DFT-HSE06 run on Ta-Ag-Pd compound TaAgPd (No. 40) (remark: doubtful) finished: energy of mixing ΔE_mix (reference states: TaPd2 and TaAg2, both in space group Cmcm) = -5.195 meV/atom